Simulation summary

According to ωB97M-V//r²SCAN+rVV10, the reaction [C2H3O2]* + HfCpCl3 → Cl* + [C2H3O2]Hf(C5H5)Cl2* (HfCpCl3 = trichloro(cyclopentadienyl)hafnium) at a full inhibitor layer of acetic acid (bound by AcOH + OH* → C2H3O2* + H2O; 6.7 per nm²), less one molecule per cell, on a-HfO₂ (6.7 OH/nm²) (1.19 nm² periodic slab model) (remark: not checked against measurements; one patch of a glass that a learned potential made; other bonds change too) has a ΔE, separated reactants → adsorbed products of -0.47 eV.
According to r²SCAN+rVV10, the reaction O-[C3H9Si]* + TiBr4 → O-TiBr3* + [C3H9Si]Br at a full inhibitor layer of (dimethylamino)trimethylsilane (bound by SiMe3(NMe2) + H* → SiC3H9* + C2H7N; 2.8 per nm²) on a-SiO₂ (4.1 OH/nm²) (1.45 nm² periodic slab model) (remark: not checked against measurements; one patch of a glass that a learned potential made; the slab has a lower form) has an energy of the transition state with respect to the separated reactants of 1.52 eV, a surface reaction barrier starting from the adsorbed state of 1.99 eV, a ΔE, separated reactants → adsorbed products of 0.01 eV and a net reaction energy with reactants and products at infinite separation of -0.16 eV.
At the RPBE//r²SCAN+rVV10 level, the reaction C2H5S* + H2 → EtSH + H* at a full inhibitor layer of ethanethiol (bound by EtSH → C2H5S* + ½ H2; 5.0 per nm²) on clean (100) surface of TiN (1.78 nm² periodic slab model) (remark: r2SCAN+rVV10 missed its lab check on layers' densities and losses) shows a net reaction energy with reactants and products at infinite separation of 0.59 eV.
According to transition-state theory on rev-vdW-DF2//r²SCAN+rVV10, the reaction MoCl5 → MoCl4* + Cl* at a full inhibitor layer of phenylphosphonic acid (bound by PhPO3H2 → PC6H6O3* + ½ H2; 2.0 per nm²) on pristine W(110) (supercell area 1.48 nm², p_gas = 10 Pa) (remark: not checked against measurements; from a constrained structure, not a true saddle; the adsorbed precursor is ionized, so this holds only at about one per cell; with estimated vibrations) has a log k (base 10, k in s⁻¹) for the surface reaction from the adsorbed state at 400 °C of -8.3.
According to r²SCAN+rVV10, SiH3(NSi2H6) adsorbed on a full inhibitor layer of butanethiol (bound by BuSH → C4H9S* + ½ H2; 6.1 per nm²), less one molecule per cell, on bare Cu(111) (1.48 nm² cell) (remark: not checked against measurements) has a molecular E_ads, negative for exothermic adsorption of -0.47 eV.
According to rev-vdW-DF2//r²SCAN+rVV10, the reaction Ru(tmm)(CO)3 → C7H5O3Ru* + H* (by C-H scission; Ru(tmm)(CO)3 = tricarbonyl(trimethylenemethane)ruthenium) at a full inhibitor layer of butyltrihydroxysilane (bound by Si(nBu)(OH)3 → SiC4H11O3* + ½ H2; 5.1 per nm²), less one molecule per cell, on pristine Ru(0001) (1.57 nm² periodic slab model) (remark: not checked against measurements; the reference layer relaxed to a lower form) has a ΔE, separated reactants → adsorbed products of 0.59 eV.
According to rev-vdW-DF2//r²SCAN+rVV10, the reaction [C5H7O2]* + MoF6 → F* + [C5H7O2]MoF5* at a full inhibitor layer of acetylacetone (enol) (bound by Hacac → C5H7O2* + ½ H2; 3.3 per nm²) on pristine Mo(110) (1.54 nm² periodic slab model) (remark: not checked against measurements; the adsorbed precursor is ionized, so this holds only at about one per cell) has a surface reaction barrier starting from the adsorbed state of 2.93 eV.
According to r²SCAN+rVV10, the reaction [C4H7O]* + MoO2Cl2 → Cl* + [C4H7O]MoO2Cl* at a full inhibitor layer of butanal (bound by butanal → C4H7O* + ½ H2; 6.1 per nm²), less one molecule per cell, on bare Co(0001) (1.47 nm² cell) (remark: not checked against measurements; the reference layer relaxed to a lower form) has a ΔE, separated reactants → adsorbed products of -1.14 eV.
According to transition-state theory on HSE06-D3(BJ)//r²SCAN+rVV10, the reaction Ru(tmm)(CO)3 → Ru(tmm)(CO)2* + CO (Ru(tmm)(CO)3 = tricarbonyl(trimethylenemethane)ruthenium) at a full inhibitor layer of butylphosphonic acid (bound by BuPO3H2 + OH* → PC4H10O3* + H2O; 4.7 per nm²) on amorphous Ta2O5 with 4.7 OH per nm² (1.27 nm² cell, gas at 10 Pa) (remark: not checked against measurements; a structure isn't fully relaxed; from a constrained structure, not a true saddle; one patch of a glass that a learned potential made; other bonds change too; the inhibitors move aside, over an unknown barrier; the slab has a lower form; with estimated vibrations) has a log k (base 10, k in s⁻¹) for the surface reaction from the adsorbed state at 250 °C of -87.1.
At the transition-state theory on rev-vdW-DF2//r²SCAN+rVV10 level, the reaction C4H9S* + H2 → BuSH + H* at a full inhibitor layer of butanethiol (bound by BuSH → C4H9S* + H*; 5.1 per nm²) on clean (001) surface of C54-type TiSi₂ (supercell area 1.57 nm², p_gas = 10 Pa) (remark: r2SCAN+rVV10 missed its lab check on layers' densities and losses; a higher saddle may lie on the way; the slab has a lower form) shows an Arrhenius activation energy for reaction from the adsorbed state (250 °C) of 0.73 eV, a log k (base 10, k in s⁻¹) for the surface reaction from the adsorbed state at 250 °C of 2.6, a log10 of the back-reaction rate constant in s⁻¹ at 250 °C of 10.4 and a lg of the reactive collision probability at the surface at 250 °C of -14.5.
At the transition-state theory on rev-vdW-DF2//r²SCAN+rVV10 level, MoCl5 adsorbed on a full inhibitor layer of acetic acid (bound by AcOH + OH* → C2H3O2* + H2O; 4.1 per nm²), less one molecule per cell, on a-MoO₃ with 4.1 OH/nm² (Mo native oxide model) (1.46 nm² periodic slab model) (remark: not checked against measurements; a structure isn't fully relaxed; one patch of a glass that a learned potential made; the reference layer relaxed to a lower form; with estimated vibrations) shows an Arrhenius desorption activation energy of the intact molecule at 400 °C of 0.75 eV, a base-10 logarithm of the rate constant for desorption of the intact molecule in s⁻¹ at 250 °C of 10.1, a base-10 logarithm of the rate constant for desorption of the intact molecule in s⁻¹ at 400 °C of 11.7 and a base-10 logarithm of the rate constant for desorption of the intact molecule in s⁻¹ at 550 °C of 12.7.
At the r²SCAN+rVV10 level, the reaction MoOF3* + H2 → MoHF3(OH)* on model native oxide of W (amorphous WO₃, 4.1 OH per nm²) bearing O-MoOF₃* from O-H* + MoOF₄ → O-MoOF₃* + HF (1.46 nm² periodic slab model) (remark: not checked against measurements; from a constrained structure, not a true saddle; one patch of a glass that a learned potential made; the precursor's own reaction is doubtful) shows a surface reaction barrier starting from the adsorbed state of 2.03 eV and an energy of the transition state with respect to the separated reactants of 1.91 eV.
At the optB88-vdW//r²SCAN+rVV10 level, the reaction N-H* + Hf(NMe2)4 → N-Hf(NMe2)3* + HNMe2 (Hf(NMe2)4 = tetrakis(dimethylamido)hafnium) on θ-TaN(0001) with a complete NH layer occupying the sites of the next N layer (0.89 nm² periodic slab model) (remark: not checked against measurements; a structure isn't fully relaxed; its electronic state is in doubt; the gaseous product is hardly bound there) shows a ΔE, separated reactants → adsorbed products of -0.91 eV.
At the ωB97M-V//r²SCAN+rVV10 level, the reaction O-H* + SiCl4 → O-SiCl3* + HCl on a-Al₂O₃ (7.2 OH/nm²) (1.11 nm² periodic slab model) (remark: r2SCAN+rVV10 missed its lab check on barriers; a lower path may exist; an adduct forms first, over the path's highest saddle; one patch of a glass that a learned potential made; the slab has a lower form) shows a transition-state energy of an earlier step on adsorption (relative to the separated reactants) of -0.54 eV.
According to r²SCAN+rVV10, the reaction MoO2Cl2 → MoO2Cl* + Cl* at a full inhibitor layer of butanethiol (bound by BuSH → C4H9S* + ½ H2; 5.7 per nm²), less one molecule per cell, on pristine Ir(111) (1.59 nm² periodic slab model) (remark: not checked against measurements) has a ΔE, separated reactants → adsorbed products of -1.99 eV.
At the transition-state theory on r²SCAN+rVV10 level, the reaction O-H* + Ru(tmm)(CO)3 → O-Ru(CO)3(tmm·H)* (Ru(tmm)(CO)3 = tricarbonyl(trimethylenemethane)ruthenium) at a full inhibitor layer of aniline (bound by aniline + OH* → C6H6N* + H2O; 4.3 per nm²) on a-InGaZnO₄ (6.9 OH/nm²) (supercell area 1.16 nm², p_gas = 10 Pa) (remark: not checked against measurements; from a constrained structure, not a true saddle; one patch of a glass that a learned potential made; the final products' energy is unknown; the slab has a lower form; with estimated vibrations) shows a log10(net TOF / s⁻¹) at 150 °C, without competing reactions of -36.6, a log10(net TOF / s⁻¹) at 250 °C, without competing reactions of -29.7 and a log10(net TOF / s⁻¹) at 350 °C, without competing reactions of -25.1.
At the r²SCAN+rVV10 level, the reaction Si-H* + RuCp2 → Si-Ru(C5H5)* + CpH (RuCp2 = bis(cyclopentadienyl)ruthenium) on β-Si3N4(0001) with 6.0 Si-H and 6.0 NH per nm² (1.50 nm² cell) (remark: this method missed its lab check on barriers; a lower path may exist) shows a surface reaction barrier starting from the adsorbed state of 2.62 eV and an energy of the transition state with respect to the separated reactants of 1.99 eV.